crystal & space group & case & method & remark & result \\
\hline
WSeTe & C2/m & ε$_{biax}$ = -1% in the (100) plane & HSE06+D3(BJ) & - & volume 21.5 Å³ per atom \\
intermetallic Ta$_3$Pd & Pm-3n & - & DFT-r2SCAN & - & lattice constant a 5.165 Å; density 15.65 g/cm³; mean distance to the nearest neighbour 2.659 Å \\
intermetallic RuGa$_2$ & Fddd & - & DFT-r2SCAN & - & lowest optical phonon at the zone centre (negative if imaginary) 78.61 cm⁻¹ \\
intermetallic MgSc$_2$Ti & Cmmm & - & DFT-r2SCAN & - & lattice constant a 4.535 Å; lattice constant b 4.536 Å; lattice constant c 8.593 Å; density 3.046 g/cm³; mean distance to the nearest neighbour 3.064 Å; mean distance from Ti to its 12 nearest neighbours 3.080 Å \\
calcium copper antimonide Ca$_2$Cu$_3$Sb & R-3m & - & HISS+SOC & - & density of states within about 0.2 eV of the Fermi level 0.410 states/eV per atom \\
BaAs2 & P21/m & - & DFT-PBEsol & - & density of states within about 0.2 eV of the Fermi level 0.197 states/eV per atom \\
intermetallic Hf$_3$Au & Pm-3n & - & DFT-r2SCAN & without LO-TO splitting & top optical phonon 210 cm⁻¹ \\
radium gold indium oxide Ra$_2$AuInO$_4$ & P4/mmm & ε$_{biax}$ = +1.5% in the (110) plane & r2SCAN+D3(BJ) & - & theoretical smallest direct gap 1.857 eV \\
In$_2$Al$_3$P$_4$Sb & R3m & - & DFT-PBEsol & - & lowest optical phonon at the zone centre (negative if imaginary) 40.23 cm⁻¹ \\
LaRh$_2$Si$_2$N & I4/mmm & ε$_{biax}$ = +4.5% in the (100) plane & r2SCAN+SOC & - & volume 16.5 Å³ per atom \\
potassium rhodium selenide KRhSe$_2$ & R3m & - & PET-OMAD-S (machine-learned potential) & - & elastic constant C44 25.38 GPa; Poisson's ratio (Hill average) 0.289; longitudinal speed of sound in a polycrystal 4.074 km/s; transverse speed of sound in a polycrystal 2.220 km/s; elastic Debye temperature 261.7 K \\
potassium beryllium antimonide KBeSb & P-6m2 & - & DFT-PBEsol & doubtful & mean electronic relative permittivity 7.870; mean lattice thermal conductivity at 300 K 7.685 W/(m K); lattice thermal conductivity across the c axis at 300 K 10.62 W/(m K); lattice thermal conductivity along the c axis at 300 K 1.816 W/(m K); mean lattice thermal conductivity at 300 K with a single isotope of each element 7.798 W/(m K); long-wavelength refractive index (mean over directions) 2.805 \\